Computed values

Within rev-vdW-DF2, the reaction Mo((CH3)3CN)2Cl* → Mo((CH3)3CN)2* + Cl* on Mo(110) (remark: the barrier may be too low, as DFT didn't follow the whole path) is found to have a length of the breaking Mo-Cl bond in the transition state of 3.07 Å, a modulus of the imaginary harmonic frequency of the transition structure on a rigid slab of 67 1/cm, a total net Bader charge of the adsorbed species in the TS geometry of -1.88 e and a ZPE(TS) − ZPE(reactant state) of -0.04 eV.